Task: estimate the PBEsol result for a sheet of TaSnS4.
Answer: avg. NN distance r_NN 2.486 angstrom, thickness between the outermost atoms 3.169 angstrom, unit-cell parameter a 3.450 angstrom, b 6.128 angstrom and ⟨d⟩ from the Sn site to its 6 NNs 2.650 angstrom

Q: What does LDA give for Ge1 Pd1 Pt3 Si3 in Pm (+2% strain along the [100] axis, no transverse cell relaxation)?
A: The avg. NN distance r_NN is 2.432 angstrom, the d_min(Pt–first shell) is 2.407 angstrom and the maximum first-shell bond length around platinum is 3.006 angstrom.

Q: What does PBE give for tetragonal PbTiO3 in P4mm (+1% biaxial strain in the (001) plane, other dimensions held)?
A: The avg. NN distance r_NN is 1.997 angstrom, the d_min(Pb–first shell) is 2.489 angstrom and the maximum first-shell bond length around lead is 2.489 angstrom.

Q: What does PBE give for a sheet of AuBr (+2% biaxial strain in its plane)?
A: The avg. NN distance r_NN is 2.479 angstrom, the thickness between the outermost atoms is 3.914 angstrom, the d_min(Br–first shell) is 2.479 angstrom and the maximum first-shell bond length around bromine is 2.479 angstrom.

Q: What does PBE give for MnP-type PdSi (ε_biax = +1.5% in the (001) plane, all other strains zero)?
A: The avg. NN distance r_NN is 2.470 angstrom, the d_min(Pd–first shell) is 2.470 angstrom and the maximum first-shell bond length around palladium is 2.956 angstrom.

Task: estimate the PBEsol result for CuAu-ordered In0.5Ga0.5Sb (+2.4% strain along the [100] axis, no transverse cell relaxation).
Answer: avg. NN distance r_NN 2.725 angstrom, d_min(Sb–first shell) 2.688 angstrom and maximum first-shell bond length around antimony 2.827 angstrom

Q: What does PBEsol give for collinsite (Ca2MgH4P2O10) (ε_biax = +2% in the (001) plane, all other strains zero)?
A: The avg. NN distance r_NN is 1.493 angstrom, the d_min(Ca–first shell) is 2.389 angstrom and the maximum first-shell bond length around calcium is 2.761 angstrom.

Task: estimate the PBEsol result for Ga2 Ge1 Te4 in I-4m2 (in the unit cell of GeSb2Te4).
Answer: avg. NN distance r_NN 2.870 angstrom and ⟨d⟩ from the Ga site to its 6 NNs 2.957 angstrom

Task: estimate the PBEsol result for RbGaO2 in Fd-3m (+2% biaxial strain in the (001) plane, other dimensions held).
Answer: avg. NN distance r_NN 2.246 angstrom, d_min(Rb–first shell) 3.479 angstrom and maximum first-shell bond length around rubidium 3.669 angstrom

Q: What does PBE give for α-MnTe in P6_3/mmc (-4.5% strain along the [0001] axis, no transverse cell relaxation)?
A: The avg. NN distance r_NN is 2.823 angstrom, the d_min(Mn–first shell) is 2.823 angstrom and the maximum first-shell bond length around manganese is 3.078 angstrom.

Q: What does PBEsol give for the niobium phosphide NbP in Pnma (in the unit cell of WP)?
A: The avg. NN distance r_NN is 2.426 angstrom and the ⟨d⟩ from the Nb site to its 6 NNs is 2.490 angstrom.

Q: What does PBEsol give for a sheet of SnO2?
A: The avg. NN distance r_NN is 2.100 angstrom, the thickness between the outermost atoms is 2.011 angstrom, the unit-cell parameter a is 3.192 angstrom and the ⟨d⟩ from the O site to its 3 NNs is 2.100 angstrom.

Task: estimate the PBE result for the titanium tantalum silicide TiTaSi2 in Immm (ε_biax = +3% in the (010) plane, all other strains zero).
Answer: avg. NN distance r_NN 2.660 angstrom, d_min(Si–first shell) 2.649 angstrom and maximum first-shell bond length around silicon 3.008 angstrom

Task: estimate the PBE+D3(BJ) result for S2 Se2 Ta1 W1 in P3m1 (in the unit cell of WVS2Se2).
Answer: avg. NN distance r_NN 2.471 angstrom and ⟨d⟩ from the Ta site to its 6 NNs 2.471 angstrom

Q: What does PBE give for ordered PdSe0.5Te0.5 in P-6m2 (ε_biax = +2% in the (0001) plane, all other strains zero)?
A: The avg. NN distance r_NN is 2.783 angstrom, the d_min(Pd–first shell) is 2.778 angstrom and the maximum first-shell bond length around palladium is 2.896 angstrom.

Q: What does PBEsol give for ordered Ba0.5Ca0.5F2 in R-3m (in the unit cell of SrCaF4)?
A: The avg. NN distance r_NN is 2.312 angstrom and the ⟨d⟩ from the Ba site to its 8 NNs is 2.522 angstrom.

Task: estimate the PBEsol result for a sheet of Mo2SSe3 (+2% uniaxial strain in its plane, at right angles to a shortest lattice vector, other dimensions held).
Answer: avg. NN distance r_NN 2.458 angstrom, thickness between the outermost atoms 3.355 angstrom, d_min(Se–first shell) 2.512 angstrom and maximum first-shell bond length around selenium 2.538 angstrom

Task: estimate the PBE result for a 2D sheet of tin tantalum selenide SnTaSe4.
Answer: avg. NN distance r_NN 2.634 angstrom, thickness between the outermost atoms 3.133 angstrom, unit-cell parameter a 3.688 angstrom, b 6.824 angstrom and ⟨d⟩ from the Sn site to its 6 NNs 2.786 angstrom

Q: What does rev-vdW-DF2 give for Mo4STe7 in P3m1 (+1.5% shear strain between [1-100] and [11-20])?
A: The avg. NN distance r_NN is 2.677 angstrom, the d_min(Te–first shell) is 2.716 angstrom and the maximum first-shell bond length around tellurium is 2.745 angstrom.

Task: estimate the PBE result for AuAlO3 in C2/c (on the lattice of AuGaO3).
Answer: avg. NN distance r_NN 1.972 angstrom and ⟨d⟩ from the Al site to its 4 NNs 1.934 angstrom

Task: estimate the PBEsol result for ordered Zr0.5Hf0.5Si in P2_1/m (in the unit cell of ZrTiSi2).
Answer: avg. NN distance r_NN 2.523 angstrom and ⟨d⟩ from the Hf site to its 7 NNs 2.688 angstrom

Task: estimate the r²SCAN+D3(BJ) result for ordered Sb2Se0.5S0.5 in P-3m1 (in the unit cell of Bi4SeS).
Answer: avg. NN distance r_NN 2.858 angstrom and ⟨d⟩ from the Sb site to its 6 NNs 3.146 angstrom

Task: estimate the PBEsol result for the Eu-Bi compound EuBi3 in P4/mmm (remark: doubtful: the k-mesh, or the interpolation on it, may be too coarse).
Answer: avg. NN distance r_NN 3.462 angstrom, unit-cell parameter a 4.896 angstrom and c 4.975 angstrom

Q: What does PBE give for a 2D sheet of Hf1 Se2 Te1 (in the unit cell of HfTeS2)?
A: The avg. NN distance r_NN is 2.666 angstrom, the thickness between the outermost atoms is 7.147 angstrom and the ⟨d⟩ from the Se site to its 4 NNs is 2.715 angstrom.

Q: What does PBEsol give for 10H-ZnS (+3% strain along the [11-20] axis, no transverse cell relaxation)?
A: The avg. NN distance r_NN is 2.335 angstrom, the d_min(S–first shell) is 2.334 angstrom and the maximum first-shell bond length around sulfur is 2.350 angstrom.

Q: What does r2SCAN give for the tantalum molybdenum ruthenium silicide Ta2MoRu3Si3 in Amm2 (in the unit cell of Zr2MoRu3Si3)?
A: The avg. NN distance r_NN is 2.541 angstrom and the ⟨d⟩ from the Ta site to its 11 NNs is 2.849 angstrom.

Task: estimate the PBE result for a sheet of WS2 (+3.2% uniaxial strain in its plane, at right angles to a shortest lattice vector).
Answer: avg. NN distance r_NN 2.419 angstrom, thickness between the outermost atoms 3.114 angstrom, d_min(W–first shell) 2.419 angstrom, maximum first-shell bond length around tungsten 2.447 angstrom and in-plane lateral strain -0.638 %

Q: What does PBE give for WC-type NbN in P-6m2 (ε_biax = +1.5% in the (11-20) plane, all other strains zero)?
A: The avg. NN distance r_NN is 2.254 angstrom, the d_min(N–first shell) is 2.254 angstrom and the maximum first-shell bond length around nitrogen is 2.267 angstrom.

Task: estimate the r2SCAN result for ordered Mg0.5Zn0.5Se in Cm (ε_biax = +1.6% in the (100) plane, all other strains zero).
Answer: avg. NN distance r_NN 2.509 angstrom, d_min(Zn–first shell) 2.472 angstrom and maximum first-shell bond length around zinc 2.504 angstrom

Task: estimate the r2SCAN result for a 2D sheet of aluminum sulfide AlS.
Answer: avg. NN distance r_NN 2.312 angstrom, thickness between the outermost atoms 4.666 angstrom, unit-cell parameter a 3.577 angstrom and ⟨d⟩ from the Al site to its 4 NNs 2.380 angstrom

Task: estimate the PBE result for Mg2 Se1 Te3 Zn2 in Pmm2 (+3.6% shear deformation between [001] and [010]).
Answer: avg. NN distance r_NN 2.627 angstrom, d_min(Se–first shell) 2.576 angstrom and maximum first-shell bond length around selenium 2.607 angstrom

Task: estimate the LDA result for the Ru-Co-Al compound RuCoAl2 in P2_1 (ε_biax = +3% in the (100) plane, all other strains zero).
Answer: avg. NN distance r_NN 2.429 angstrom, d_min(Ru–first shell) 2.467 angstrom and maximum first-shell bond length around ruthenium 2.966 angstrom